Relaxed structures from a DFT study of interstitial O in AlN (P63mc)

They can include metastable forms and reference structures, such as a clean host or a free molecule. Learned potentials proposed many of the starting structures, and made any amorphous part.

A periodic cell (Al80N80O, charge -2), relaxed in HSE06:
161
Lattice="-12.4285 0 0 6.2142 -5.3817 9.9579 -1.5536 13.4542 0" pbc="T T T"
Al -9.349 1.779 0.036
Al -6.214 1.786 0.003
Al -3.08 1.78 0.036
Al -10.881 4.482 0.006
Al -1.55 4.484 0.007
Al -12.432 7.187 0.019
Al -3.106 7.186 0.001
Al -10.877 9.874 0.01
Al -7.765 9.869 0.005
Al -4.664 9.871 0.005
Al -1.552 9.903 0.04
Al -9.325 12.551 0.01
Al -6.21 12.551 0.009
N -10.761 -0.963 1.797
N -1.667 -0.964 1.795
N 0 1.928 1.795
N -7.747 -0.904 1.907
N -4.68 -0.903 1.906
N -9.355 1.773 1.926
N -6.214 1.787 1.904
N -3.073 1.775 1.927
N -10.865 4.51 1.904
N -7.771 4.473 1.896
N -4.656 4.478 1.898
N -1.564 4.512 1.905
N -9.314 7.174 1.9
N -6.217 7.164 1.893
N -3.108 7.19 1.903
N -0.002 7.191 1.915
N -10.86 9.846 1.906
N -4.678 9.845 1.903
N -7.765 9.863 1.906
N -1.553 9.909 1.929
Al -7.789 0.897 2.495
Al -4.638 0.897 2.495
Al -9.334 3.564 2.492
Al -6.213 3.579 2.482
Al -3.094 3.566 2.495
Al -0.001 3.613 2.476
Al -10.874 6.289 2.49
Al -7.768 6.266 2.478
Al -4.656 6.275 2.478
Al -1.559 6.292 2.493
Al -9.317 8.964 2.49
Al -6.216 8.957 2.487
Al -3.095 8.996 2.496
Al -0.014 8.998 2.503
Al -10.857 11.65 2.479
Al -4.679 11.648 2.476
Al -7.767 11.661 2.5
Al -10.999 0.826 2.561
Al -1.431 0.826 2.56
Al -1.553 11.806 2.562
O -0.001 0.002 3.25
N -9.328 -1.791 4.385
N -6.215 -1.788 4.399
N -3.1 -1.79 4.384
N -7.744 0.906 4.4
N -4.685 0.906 4.4
N -9.296 3.613 4.395
N -6.217 3.594 4.389
N -3.13 3.614 4.4
N -0.001 3.577 4.386
N -7.763 6.291 4.38
N -4.67 6.28 4.381
N -1.554 6.268 4.395
N 1.559 6.266 4.391
N -3.117 8.936 4.398
N 0.01 8.935 4.402
N -9.323 8.972 4.39
N -6.213 8.977 4.386
N 0.001 -1.946 4.545
N -1.684 0.972 4.545
N 1.683 0.972 4.545
Al -7.783 -0.887 4.975
Al -4.646 -0.887 4.975
Al -1.511 -0.874 4.963
Al 1.512 -0.874 4.965
Al 0 1.741 4.961
Al -9.252 1.838 5.036
Al -6.216 1.798 4.985
Al -3.177 1.836 5.036
Al -7.76 4.503 4.975
Al -4.672 4.496 4.976
Al -1.553 4.466 4.977
Al 1.556 4.462 4.972
Al -9.323 7.176 4.97
Al -6.213 7.187 4.968
Al -3.113 7.159 4.976
Al 0.006 7.155 4.977
Al -1.553 9.78 5.04
Al -7.768 9.873 4.971
Al -4.647 9.876 4.972
Al 1.54 9.874 4.975
N -6.215 -3.582 6.864
N -3.102 -3.589 6.873
N 0.001 -3.641 6.941
N 3.103 -3.59 6.875
N -7.774 -0.889 6.877
N -4.655 -0.889 6.877
N -1.558 -0.904 6.899
N 1.559 -0.902 6.9
N -6.215 1.801 6.892
N -3.146 1.819 6.938
N 0 1.795 6.897
N 3.147 1.822 6.938
N -7.761 4.495 6.874
N -4.669 4.487 6.876
N -1.556 4.481 6.884
N 1.558 4.473 6.873
N -9.323 7.174 6.864
N -6.211 7.18 6.862
N -3.107 7.167 6.875
N 0 7.165 6.875
Al -6.215 -1.782 7.447
Al 0.001 -1.81 7.446
Al -1.564 0.899 7.443
Al 1.566 0.902 7.444
Al 1.55 6.267 7.45
Al -3.103 -1.796 7.471
Al 3.104 -1.796 7.472
Al -7.758 0.899 7.493
Al -4.673 0.899 7.492
Al -6.219 3.595 7.481
Al -3.116 3.602 7.488
Al 0.001 3.578 7.466
Al 3.119 3.607 7.493
Al -7.765 6.286 7.458
Al -4.66 6.277 7.455
Al -1.553 6.275 7.47
Al -6.213 8.976 7.455
Al -3.119 8.955 7.494
Al 0.013 8.953 7.494
Al 3.105 8.972 7.454
N -4.663 -4.484 9.334
N 4.663 -4.486 9.334
N -6.215 -1.764 9.327
N -7.766 6.285 9.335
N -4.639 6.266 9.331
N 1.531 6.263 9.328
N -1.568 -4.491 9.39
N 1.568 -4.491 9.39
N -3.116 -1.804 9.376
N 0.001 -1.803 9.367
N 3.116 -1.804 9.377
N -4.669 0.901 9.388
N -1.559 0.892 9.366
N 1.561 0.897 9.368
N 4.666 0.901 9.388
N -6.22 3.598 9.381
N -3.107 3.595 9.384
N -0.002 3.586 9.371
N 3.114 3.607 9.389
N -1.553 6.279 9.369
Al -6.215 -3.565 9.926
Al -1.556 -0.907 9.948
Al 1.557 -0.904 9.949
Al 0 1.785 9.943
Al -6.197 7.169 9.93
Al 3.089 7.166 9.927
Al -3.105 1.793 9.954

A periodic cell (Al80N80O), relaxed in HSE06:
161
Lattice="-12.4285 0 0 6.2142 -5.3817 9.9579 -1.5536 13.4542 0" pbc="T T T"
Al -6.223 1.804 0.005
Al -3.116 1.78 0.01
Al -7.756 9.88 0.004
Al -12.408 12.555 0.002
Al -9.327 12.56 0.006
Al -4.63 9.746 0.115
Al -6.25 12.578 0.051
Al -2.99 12.591 0.117
N -10.869 -0.901 1.905
N -7.773 -0.896 1.909
N -9.323 1.788 1.897
N -6.221 1.802 1.909
N -3.107 1.787 1.913
N 0.001 1.79 1.897
N -10.874 4.485 1.903
N -7.766 4.483 1.89
N -4.66 4.483 1.9
N -1.557 4.47 1.882
N -9.32 7.177 1.903
N -6.213 7.174 1.895
N -3.109 7.172 1.888
N 0 7.174 1.903
N -10.867 9.874 1.884
N -7.757 9.87 1.905
N -1.562 9.872 1.894
N -4.699 -0.874 1.956
N -1.507 -0.881 1.993
N -4.649 9.816 1.991
Al -10.875 0.894 2.491
Al -7.769 0.897 2.493
Al -4.671 0.909 2.514
Al -1.548 0.911 2.527
Al -9.313 3.58 2.471
Al -6.215 3.591 2.49
Al -3.109 3.584 2.49
Al -0.006 3.581 2.472
Al -10.872 6.278 2.482
Al -7.76 6.272 2.472
Al -4.66 6.277 2.487
Al -1.568 6.261 2.454
Al -9.318 8.981 2.472
Al -6.223 8.956 2.523
Al -3.086 8.95 2.527
Al 0.003 8.988 2.453
Al -10.872 11.662 2.494
Al -7.78 11.663 2.513
Al -4.668 11.664 2.466
Al -1.531 11.653 2.532
N -1.587 6.26 4.335
N -0.003 9.006 4.335
N -9.321 -1.792 4.395
N -6.22 -1.797 4.41
N -3.109 -1.794 4.388
N 0.008 -1.795 4.419
N -7.766 0.894 4.395
N -4.661 0.906 4.411
N -1.555 0.908 4.418
N 1.552 0.897 4.394
N -9.306 3.576 4.366
N -6.213 3.589 4.392
N -3.109 3.588 4.392
N -0.011 3.578 4.367
N -7.754 6.27 4.366
N -4.664 6.278 4.388
N 1.55 6.28 4.41
N -9.321 8.984 4.368
N -6.225 8.963 4.414
N -3.093 8.961 4.416
Al 1.556 4.44 4.914
Al -9.283 7.196 4.915
Al -0.064 7.212 4.851
Al -7.77 -0.898 4.988
Al -4.659 -0.897 4.977
Al -1.558 -0.898 4.978
Al 1.558 -0.896 4.992
Al -9.318 1.788 4.977
Al -6.216 1.796 4.986
Al -3.11 1.801 4.994
Al 0.001 1.795 4.99
Al -7.766 4.483 4.973
Al -4.66 4.485 4.98
Al -1.554 4.487 4.97
Al -6.212 7.169 4.985
Al -3.11 7.166 4.985
Al -7.773 9.867 4.993
Al -4.659 9.867 4.975
Al -1.547 9.868 4.997
Al 1.549 9.865 4.972
N -0.104 7.236 6.689
N 1.562 4.461 6.805
N -9.298 7.179 6.807
N -6.225 -3.596 6.892
N -3.111 -3.588 6.88
N -0.003 -3.58 6.891
N 3.102 -3.604 6.877
N -7.772 -0.902 6.887
N -4.663 -0.897 6.882
N -1.556 -0.892 6.883
N 1.557 -0.897 6.888
N -6.216 1.794 6.886
N -3.107 1.801 6.891
N 0.005 1.803 6.889
N 3.109 1.793 6.877
N -7.769 4.485 6.876
N -4.659 4.483 6.883
N -1.542 4.494 6.876
N -6.218 7.17 6.88
N -3.118 7.171 6.882
Al 1.499 6.31 7.009
Al -6.215 -1.798 7.466
Al -3.108 -1.794 7.466
Al -0.002 -1.791 7.47
Al 3.104 -1.807 7.47
Al -7.768 0.893 7.468
Al -4.66 0.898 7.468
Al -1.552 0.902 7.467
Al 1.556 0.897 7.469
Al -6.214 3.588 7.469
Al -3.098 3.596 7.47
Al 0.015 3.605 7.468
Al 3.104 3.591 7.458
Al -7.775 6.279 7.462
Al -4.663 6.278 7.47
Al -1.544 6.297 7.461
Al 3.096 8.948 7.471
Al -6.216 8.966 7.466
Al -3.11 8.969 7.467
Al -0.011 8.951 7.466
O 1.034 6.579 8.661
N -4.661 -4.488 9.369
N -1.558 -4.482 9.371
N 1.535 -4.471 9.384
N 4.659 -4.507 9.377
N -6.211 -1.8 9.368
N -3.109 -1.793 9.37
N -0.004 -1.787 9.369
N 3.106 -1.808 9.369
N -4.658 0.898 9.372
N -1.553 0.901 9.369
N 1.556 0.892 9.369
N 4.668 0.885 9.369
N -6.212 3.588 9.372
N -3.094 3.591 9.371
N 0.021 3.597 9.374
N 3.118 3.562 9.36
N -7.742 6.283 9.365
N -4.656 6.279 9.367
N -1.572 6.287 9.379
Al -1.554 -0.895 9.95
Al 4.66 -0.912 9.946
Al 3.116 1.774 9.95
Al -4.652 4.489 9.947
N 1.693 6.196 9.885
Al -6.212 -3.59 9.954
Al -3.108 -3.589 9.954
Al -4.66 -0.897 9.954
Al 1.554 -0.904 9.956
Al -6.211 1.791 9.954
Al -3.105 1.798 9.954
Al 0.001 1.79 9.953
Al 4.658 4.487 9.953

A periodic cell (Al80N80O, charge +1, net moment 1 μB), relaxed in HSE06:
161
Lattice="-12.4285 0 0 6.2142 -5.3817 9.9579 -1.5536 13.4542 0" pbc="T T T"
Al -12.428 1.824 0.011
Al -9.286 1.843 0
Al -6.216 1.792 0
Al -3.141 1.848 0.006
Al -7.759 4.502 0.005
Al -1.557 4.483 0.001
Al -9.317 7.178 0.003
Al -6.217 7.183 0.003
Al -1.554 9.591 0.001
Al -10.879 9.861 0.001
Al -7.768 9.866 0.001
Al -4.656 9.864 0.003
Al -9.3 12.555 0.002
Al -6.236 12.557 0.002
Al -12.234 12.731 0.121
Al -3.302 12.733 0.123
N -1.554 9.886 1.847
N -7.765 -0.899 1.9
N -4.662 -0.898 1.9
N -9.316 1.797 1.897
N -6.213 1.787 1.895
N -3.113 1.806 1.905
N -0.001 1.798 1.911
N -10.878 4.487 1.895
N -7.764 4.49 1.913
N -4.658 4.489 1.895
N -1.556 4.487 1.902
N -9.32 7.177 1.91
N -6.214 7.18 1.91
N -3.105 7.178 1.896
N -0.003 7.178 1.898
N -10.879 9.873 1.899
N -7.768 9.871 1.9
N -4.656 9.875 1.9
N -10.839 -0.866 1.97
N -1.59 -0.862 1.972
Al -10.871 0.934 2.532
Al -7.765 0.897 2.49
Al -4.66 0.897 2.493
Al -1.561 0.937 2.536
Al -9.328 3.59 2.476
Al -6.202 3.58 2.472
Al -3.11 3.598 2.497
Al -0.002 3.598 2.495
Al -10.878 6.278 2.485
Al -7.766 6.283 2.497
Al -4.659 6.278 2.486
Al -1.554 6.278 2.492
Al -9.321 8.975 2.484
Al -6.214 8.977 2.484
Al -3.114 8.972 2.49
Al 0.007 8.972 2.49
Al -10.853 11.656 2.524
Al -7.767 11.661 2.496
Al -4.682 11.657 2.526
Al -1.555 11.684 2.485
N -9.317 -1.797 4.408
N -6.213 -1.794 4.393
N -3.11 -1.797 4.41
N -0.003 -1.798 4.38
N -7.768 0.891 4.387
N -4.653 0.888 4.39
N -1.553 0.91 4.418
N 1.546 0.902 4.413
N -9.343 3.569 4.365
N -6.192 3.566 4.362
N -3.106 3.59 4.395
N -0.003 3.592 4.394
N -7.767 6.269 4.428
N -4.653 6.277 4.384
N -1.554 6.28 4.392
N 1.546 6.278 4.384
N -9.324 8.978 4.383
N -6.211 8.978 4.384
N -3.102 8.971 4.384
N -0.006 8.972 4.384
Al -7.766 4.42 4.895
Al -9.346 7.191 4.947
Al -6.188 7.191 4.947
Al -7.764 -0.899 4.988
Al -4.662 -0.9 4.991
Al -1.553 -0.893 4.982
Al 1.55 -0.899 4.979
Al -9.322 1.782 4.981
Al -6.208 1.777 4.97
Al -3.112 1.798 4.992
Al -0.002 1.805 5
Al -4.659 4.482 4.974
Al -1.555 4.486 4.983
Al 1.551 4.483 4.975
Al -3.103 7.175 4.979
Al -0.004 7.176 4.979
Al -7.768 9.869 4.98
Al -4.656 9.867 4.985
Al -1.555 9.869 4.985
Al 1.55 9.866 4.984
N -7.767 4.377 6.768
N -6.214 -3.593 6.883
N -3.103 -3.593 6.881
N -0.001 -3.592 6.882
N 3.105 -3.594 6.879
N -7.766 -0.908 6.883
N -4.657 -0.907 6.886
N -1.549 -0.896 6.881
N 1.546 -0.907 6.877
N -6.206 1.763 6.868
N -3.109 1.795 6.889
N 0 1.799 6.893
N 3.102 1.765 6.875
N -4.666 4.484 6.881
N -1.554 4.484 6.883
N 1.56 4.485 6.881
N -9.32 7.176 6.86
N -6.214 7.175 6.86
N -3.112 7.172 6.881
N 0.005 7.173 6.882
Al -7.767 6.194 7.107
Al -6.205 3.55 7.435
Al 3.098 3.552 7.438
Al -6.213 -1.796 7.472
Al -3.1 -1.794 7.466
Al -0.004 -1.797 7.472
Al 3.103 -1.795 7.462
Al -7.766 0.883 7.464
Al -4.653 0.884 7.469
Al -1.553 0.899 7.472
Al 1.544 0.884 7.466
Al -3.107 3.587 7.472
Al 0 3.59 7.474
Al -4.668 6.276 7.467
Al -1.554 6.277 7.461
Al 1.561 6.278 7.467
Al -6.213 8.975 7.466
Al -3.106 8.966 7.469
Al -0.001 8.968 7.47
Al 3.107 8.975 7.466
O -7.768 5.716 8.893
N -6.18 3.517 9.349
N -1.552 -4.489 9.371
N 1.553 -4.484 9.372
N -4.627 -4.406 9.369
N 4.627 -4.405 9.37
N -6.213 -1.781 9.371
N -3.089 -1.77 9.368
N -0.006 -1.798 9.374
N 3.094 -1.768 9.362
N -4.642 0.882 9.369
N -1.551 0.908 9.375
N 1.531 0.884 9.367
N 4.661 0.89 9.368
N 3.072 3.519 9.35
N -3.11 3.594 9.374
N 0.003 3.598 9.375
N -4.67 6.289 9.377
N -1.553 6.275 9.362
N 1.563 6.291 9.378
N 4.66 6.796 9.704
Al -4.652 -0.9 9.955
Al 1.54 -0.896 9.956
Al -6.191 1.74 9.957
Al 3.083 1.74 9.955

A periodic cell (Al80N80O, charge +1, net moment 1 μB), relaxed in HSE06:
161
Lattice="-12.4285 0 0 6.2142 -5.3817 9.9579 -1.5536 13.4542 0" pbc="T T T"
Al -12.417 1.812 -0.001
Al -3.117 1.795 0.001
Al -10.875 4.49 0.003
Al -12.421 7.166 0.001
Al -9.325 7.179 0.002
Al -1.53 9.851 0
Al -12.382 12.56 0.003
Al -6.448 12.697 0
Al -4.608 9.609 0.118
Al -2.866 12.641 0.122
N -4.642 -0.906 1.844
N -10.862 -0.896 1.903
N -7.759 -0.895 1.895
N -9.322 1.793 1.898
N -6.215 1.793 1.894
N -3.104 1.788 1.899
N 0.003 1.793 1.898
N -10.875 4.488 1.91
N -7.769 4.483 1.896
N -4.663 4.479 1.895
N -1.555 4.471 1.891
N -9.324 7.176 1.909
N -6.218 7.171 1.895
N -3.108 7.165 1.893
N -0.001 7.173 1.91
N -10.868 9.873 1.889
N -7.759 9.867 1.895
N -1.557 9.87 1.898
N -1.509 -0.878 1.97
N -4.653 9.818 1.967
Al -10.872 0.899 2.494
Al -7.769 0.899 2.489
Al -4.657 0.904 2.488
Al -1.548 0.922 2.524
Al -9.318 3.585 2.484
Al -6.216 3.589 2.49
Al -3.111 3.586 2.487
Al -0.002 3.586 2.485
Al -10.875 6.279 2.496
Al -7.768 6.272 2.484
Al -4.665 6.272 2.486
Al -1.562 6.262 2.472
Al -3.08 8.944 2.524
Al -9.32 8.976 2.48
Al -6.232 8.951 2.52
Al 0.006 8.98 2.468
Al -4.641 11.649 2.483
Al -10.864 11.661 2.494
Al -7.766 11.654 2.489
Al -1.519 11.651 2.53
N -9.317 -1.79 4.391
N -6.207 -1.791 4.382
N -3.11 -1.791 4.378
N 0.006 -1.788 4.41
N -7.766 0.895 4.387
N -4.661 0.892 4.38
N -1.556 0.909 4.409
N 1.551 0.9 4.393
N -9.317 3.582 4.383
N -6.217 3.585 4.388
N -3.113 3.586 4.387
N -0.008 3.583 4.383
N -7.767 6.274 4.382
N -4.672 6.276 4.384
N -1.584 6.267 4.36
N 1.542 6.285 4.426
N -9.322 8.981 4.379
N -6.225 8.966 4.406
N -3.103 8.967 4.406
N -0.007 9 4.358
Al 1.553 4.455 4.944
Al -9.299 7.193 4.943
Al -0.059 7.208 4.892
Al -7.764 -0.896 4.977
Al -4.658 -0.896 4.983
Al -1.557 -0.891 4.978
Al 1.56 -0.892 4.988
Al -9.318 1.788 4.977
Al -6.215 1.792 4.976
Al -3.115 1.798 4.985
Al 0.001 1.795 4.99
Al -7.767 4.481 4.977
Al -4.665 4.483 4.976
Al -1.561 4.482 4.97
Al -6.218 7.171 4.981
Al -3.124 7.171 4.974
Al -7.772 9.872 4.985
Al -4.666 9.868 4.976
Al -1.558 9.876 4.985
Al 1.551 9.871 4.971
N -0.095 7.231 6.765
N -6.227 -3.589 6.885
N -3.12 -3.58 6.876
N -0.022 -3.566 6.876
N 3.1 -3.593 6.876
N -7.768 -0.902 6.875
N -4.664 -0.895 6.878
N -1.564 -0.887 6.876
N 1.554 -0.894 6.884
N -6.214 1.791 6.876
N -3.114 1.799 6.881
N 0.001 1.802 6.89
N 3.108 1.791 6.876
N -7.77 4.484 6.882
N -4.663 4.484 6.877
N -1.552 4.49 6.877
N 1.554 4.485 6.857
N -9.326 7.176 6.856
N -6.227 7.177 6.876
N -3.137 7.183 6.868
Al 1.477 6.321 7.102
Al -1.59 6.289 7.434
Al -0.028 8.996 7.438
Al -6.215 -1.793 7.466
Al -3.113 -1.788 7.469
Al -0.011 -1.776 7.462
Al 3.106 -1.794 7.465
Al -7.764 0.891 7.462
Al -4.663 0.898 7.471
Al -1.561 0.904 7.464
Al 1.555 0.899 7.468
Al -6.212 3.582 7.466
Al -3.11 3.59 7.466
Al 0.001 3.597 7.467
Al 3.112 3.582 7.46
Al -7.77 6.276 7.462
Al -4.676 6.277 7.459
Al -6.221 8.971 7.463
Al -3.123 8.978 7.458
Al 3.097 8.965 7.467
O 1.066 6.562 8.888
N 1.506 -4.417 9.349
N -1.624 6.286 9.346
N -4.664 -4.486 9.369
N -1.568 -4.476 9.364
N 4.662 -4.496 9.377
N -6.208 -1.795 9.366
N -3.113 -1.789 9.37
N -0.016 -1.764 9.362
N 3.107 -1.801 9.365
N -4.657 0.896 9.372
N -1.564 0.903 9.366
N 1.555 0.895 9.37
N 4.681 0.87 9.364
N 3.157 3.517 9.363
N -6.2 3.575 9.37
N -3.097 3.588 9.368
N 0.014 3.59 9.376
N -7.694 6.269 9.365
N -4.66 6.271 9.357
N 1.997 6.02 9.702
Al -4.652 4.482 9.949
Al -3.116 -3.578 9.956
Al -0.04 -3.536 9.953
Al -1.567 -0.885 9.955
Al 1.551 -0.901 9.954
Al 4.665 -0.915 9.953
Al 3.136 1.737 9.954
Al -0.013 1.772 9.954
Al -1.554 4.491 9.956
Al -3.152 7.186 9.954

A periodic cell (Al80N80O), relaxed in HSE06:
161
Lattice="-12.4285 0 0 6.2142 -5.3817 9.9579 -1.5536 13.4542 0" pbc="T T T"
Al -6.229 1.816 0.002
Al -3.111 1.795 0.01
Al -4.665 4.484 0.002
Al -12.435 7.182 0
Al -6.22 7.166 0.003
Al -3.109 7.167 0.006
Al -7.755 9.87 0.007
Al -1.574 9.869 0.005
Al -12.429 12.556 0.001
Al -9.328 12.558 0.002
Al -4.664 9.824 0.05
Al -6.307 12.645 0.12
Al -3.023 12.644 0.118
N -10.877 -0.899 1.903
N -7.772 -0.898 1.903
N -9.324 1.781 1.887
N -6.221 1.803 1.906
N -3.111 1.796 1.914
N -0.001 1.791 1.889
N -10.876 4.488 1.905
N -7.766 4.484 1.883
N -4.665 4.484 1.904
N -1.564 4.483 1.885
N -9.324 7.18 1.906
N -6.218 7.167 1.904
N -3.111 7.168 1.905
N -0.004 7.179 1.907
N -10.879 9.874 1.894
N -7.763 9.875 1.908
N -1.566 9.874 1.906
N -4.701 -0.86 1.996
N -1.521 -0.863 1.993
N -4.664 9.821 1.957
Al -10.879 0.897 2.487
Al -7.77 0.896 2.492
Al -4.671 0.926 2.537
Al -1.552 0.923 2.533
Al -9.309 3.575 2.453
Al -6.22 3.594 2.494
Al -3.113 3.593 2.494
Al -0.016 3.582 2.457
Al -10.877 6.285 2.485
Al -7.766 6.271 2.475
Al -4.665 6.277 2.495
Al -1.563 6.271 2.476
Al -9.323 8.984 2.475
Al -6.223 8.955 2.512
Al -3.106 8.955 2.512
Al -0.006 8.983 2.474
Al -10.878 11.665 2.493
Al -7.786 11.661 2.528
Al -4.665 11.652 2.466
Al -1.543 11.66 2.526
N -9.295 3.564 4.335
N -0.033 3.567 4.338
N -9.325 -1.788 4.394
N -6.225 -1.795 4.418
N -3.113 -1.797 4.389
N 0.004 -1.794 4.416
N -7.766 0.893 4.393
N -4.664 0.915 4.425
N -1.562 0.909 4.421
N 1.549 0.899 4.389
N -6.218 3.591 4.395
N -3.113 3.594 4.396
N -7.761 6.271 4.37
N -4.665 6.278 4.397
N -1.568 6.271 4.371
N 1.55 6.276 4.413
N -9.325 8.989 4.37
N -6.227 8.962 4.41
N -3.102 8.963 4.41
N -0.005 8.988 4.369
Al 1.551 4.412 4.852
Al -9.289 7.201 4.918
Al -0.04 7.201 4.918
Al -7.774 -0.895 4.993
Al -4.66 -0.894 4.978
Al -1.563 -0.897 4.977
Al 1.553 -0.892 4.99
Al -9.32 1.789 4.977
Al -6.223 1.801 4.995
Al -3.111 1.807 5.003
Al -0.004 1.794 4.989
Al -7.776 4.481 4.973
Al -4.665 4.485 4.986
Al -1.553 4.482 4.974
Al -6.218 7.169 4.986
Al -3.112 7.169 4.987
Al -7.773 9.869 4.991
Al -4.665 9.866 4.976
Al -1.556 9.869 4.991
Al 1.549 9.872 4.975
N 1.55 4.366 6.691
N -9.308 7.194 6.81
N -0.019 7.195 6.811
N -6.22 -3.589 6.888
N -3.111 -3.592 6.882
N 0 -3.59 6.886
N 3.103 -3.59 6.878
N -7.773 -0.898 6.891
N -4.663 -0.893 6.884
N -1.56 -0.899 6.883
N 1.553 -0.898 6.885
N -6.222 1.8 6.892
N -3.11 1.803 6.898
N -0.005 1.786 6.886
N 3.109 1.784 6.878
N -7.785 4.488 6.879
N -4.665 4.484 6.887
N -1.543 4.489 6.881
N -6.224 7.167 6.887
N -3.104 7.168 6.888
Al 1.55 6.217 7.012
Al -6.215 -1.792 7.467
Al -3.112 -1.795 7.467
Al -0.004 -1.792 7.465
Al 3.102 -1.797 7.473
Al -7.773 0.897 7.475
Al -4.665 0.903 7.471
Al -1.557 0.896 7.47
Al 1.552 0.896 7.471
Al -6.227 3.595 7.474
Al -3.103 3.597 7.477
Al 0.017 3.587 7.463
Al 3.083 3.585 7.459
Al -7.793 6.282 7.469
Al -4.664 6.278 7.47
Al -1.536 6.282 7.471
Al -6.219 8.965 7.465
Al -3.109 8.967 7.467
Al -0.001 8.965 7.468
Al 3.099 8.964 7.465
O 1.548 5.68 8.664
N -4.664 -4.488 9.366
N -1.555 -4.485 9.369
N 1.534 -4.46 9.372
N 4.669 -4.462 9.368
N -6.211 -1.783 9.37
N -3.114 -1.795 9.371
N -0.006 -1.784 9.365
N 3.101 -1.797 9.371
N -4.664 0.907 9.375
N -1.563 0.897 9.371
N 1.551 0.892 9.372
N 4.66 0.895 9.374
N -6.224 3.598 9.376
N -3.105 3.601 9.378
N -0.007 3.567 9.381
N 3.106 3.565 9.378
N -7.79 6.292 9.377
N -4.664 6.282 9.369
N -1.539 6.293 9.378
Al -6.206 -3.572 9.949
Al -3.111 -3.593 9.949
Al -1.558 -0.894 9.947
Al 4.654 -0.898 9.949
N 1.549 6.441 9.888
Al -4.661 -0.887 9.955
Al -3.108 1.802 9.956
Al -4.665 4.49 9.955

A periodic cell (Al80N80O, charge -2), relaxed in HSE06:
161
Lattice="-12.4285 0 0 6.2142 -5.3817 9.9579 -1.5536 13.4542 0" pbc="T T T"
Al -3.108 1.757 0.006
Al -4.653 4.47 0
Al -6.227 7.112 0.047
Al -7.78 9.859 0.042
Al -4.742 9.908 0.017
Al -6.218 12.479 0.029
Al -12.426 12.562 0.008
Al -9.371 12.577 0.043
N -4.544 11.732 0.142
Al -3.015 12.619 0.139
N -10.853 -0.89 1.913
N -7.798 -0.881 1.945
N -9.319 1.789 1.886
N -6.213 1.804 1.9
N -3.098 1.788 1.91
N 0.023 1.822 1.888
N -10.863 4.492 1.881
N -7.759 4.479 1.884
N -4.653 4.481 1.902
N -1.554 4.483 1.874
N -6.22 7.126 1.949
N -9.316 7.175 1.894
N -3.106 7.172 1.888
N -0.002 7.183 1.886
N -10.872 9.876 1.896
N -7.782 9.857 1.949
N -1.572 9.883 1.896
N -4.736 -0.86 1.975
N -1.413 -0.805 2.042
N -4.671 9.781 1.968
Al -4.625 11.68 2.224
Al -9.304 3.578 2.45
Al -10.874 0.905 2.496
Al -7.764 0.905 2.498
Al -4.664 0.899 2.511
Al -1.519 0.948 2.55
Al -6.207 3.59 2.487
Al -3.103 3.584 2.485
Al 0.003 3.601 2.463
Al -10.871 6.287 2.461
Al -7.775 6.262 2.501
Al -4.648 6.274 2.509
Al -1.563 6.275 2.46
Al -6.221 8.942 2.507
Al -9.329 8.967 2.498
Al -3.114 8.959 2.511
Al -0.01 8.993 2.451
Al -10.875 11.666 2.512
Al -7.787 11.664 2.509
Al -1.511 11.668 2.546
N -3.089 -1.788 4.335
N -9.277 3.567 4.324
N -0.003 3.596 4.34
N -1.558 6.272 4.34
N 0.002 9.015 4.327
N -9.32 -1.784 4.41
N -6.224 -1.803 4.417
N 0.028 -1.792 4.432
N -7.756 0.903 4.399
N -4.653 0.916 4.412
N -1.537 0.943 4.439
N 1.554 0.914 4.4
N -6.203 3.594 4.39
N -3.106 3.594 4.379
N -7.774 6.274 4.403
N -4.644 6.28 4.411
N 1.555 6.282 4.354
N -9.332 8.962 4.401
N -6.223 8.956 4.414
N -3.084 8.954 4.412
Al -4.632 -0.91 4.929
Al -1.559 -0.888 4.941
Al 1.581 4.449 4.87
Al -0.024 7.217 4.873
Al -4.651 9.885 4.934
Al -7.761 -0.893 4.988
Al 1.561 -0.879 5.005
Al -9.312 1.798 4.978
Al -6.205 1.801 4.988
Al -3.101 1.812 5.001
Al 0.013 1.84 5.033
Al -7.762 4.479 4.978
Al -4.648 4.487 4.99
Al -1.546 4.491 4.978
Al -9.328 7.171 4.978
Al -6.207 7.169 4.991
Al -3.075 7.164 5.025
Al -7.77 9.858 4.985
Al -1.546 9.869 4.991
Al 1.547 9.871 4.98
N 1.665 4.395 6.688
N -0.021 7.312 6.696
N -1.582 4.467 6.843
N -6.221 -3.605 6.887
N -3.096 -3.593 6.864
N -0.001 -3.563 6.887
N 3.116 -3.569 6.879
N -7.761 -0.895 6.889
N -4.653 -0.902 6.86
N -1.547 -0.875 6.868
N 1.561 -0.875 6.898
N -6.209 1.798 6.889
N -3.108 1.799 6.896
N 3.128 1.78 6.876
N 0.017 1.86 6.922
N -7.746 4.484 6.877
N -4.658 4.483 6.889
N -9.361 7.15 6.896
N -6.212 7.164 6.889
N -3.052 7.15 6.917
Al 1.442 6.211 7.204
Al -6.204 -1.8 7.449
Al -3.093 -1.793 7.44
Al 3.123 3.582 7.438
Al 0.001 8.987 7.447
Al -0.002 -1.777 7.461
Al 3.11 -1.786 7.474
Al -7.761 0.897 7.47
Al -4.652 0.891 7.457
Al -1.528 0.929 7.466
Al 1.546 0.931 7.482
Al -6.206 3.595 7.478
Al -3.092 3.599 7.472
Al -7.781 6.277 7.483
Al -4.625 6.283 7.477
Al -3.091 8.948 7.464
Al -6.203 8.965 7.455
Al 3.093 8.952 7.484
Al 0.05 3.775 7.577
Al -1.366 6.225 7.577
O 0.293 5.535 8.319
N 3.062 3.613 9.34
N -4.658 -4.481 9.363
N -1.563 -4.476 9.373
N 1.558 -4.529 9.352
N 4.683 -4.47 9.378
N -6.209 -1.781 9.353
N -3.11 -1.797 9.353
N 0.008 -1.808 9.367
N 3.108 -1.815 9.372
N -4.667 0.902 9.362
N -1.566 0.866 9.371
N 1.556 0.876 9.382
N 4.649 0.906 9.368
N -6.236 3.6 9.379
N -3.124 3.584 9.376
N -7.757 6.298 9.378
N -4.684 6.284 9.377
N -0.05 3.471 9.499
N -1.666 6.295 9.495
Al -3.108 -3.586 9.945
Al -4.656 -0.891 9.937
Al -1.551 -0.915 9.943
Al 4.655 -0.898 9.94
Al -6.222 1.802 9.945
Al -3.102 1.793 9.946
Al 3.084 1.819 9.95
Al -6.203 -3.57 9.95
Al 0.012 -3.614 9.95
Al -4.666 4.494 9.955
Al 4.615 4.505 9.954
